Calculated properties

## RbPdAsS$_4$ (space group I4/mcm)
r2SCAN+rVV10 results
m$_e$* in the ab plane: 1.0 m0
effective electron mass in the c direction: 0.44 m0

## Sr$_2$MnScSe$_5$ (space group Cmc2$_1$)
r2SCAN+rVV10 results
Drude plasma frequency: 1.19 eV
square root of the mean-square Fermi velocity: 2.51 ×10⁵ m/s
ρ·λ: 89.7 ×10⁻¹⁶ Ω m²
plasma frequency along the direction where it is lowest: 0.43 eV
largest intraband plasma frequency: 1.78 eV
best-axis ρλ: 39.7 ×10⁻¹⁶ Ω m²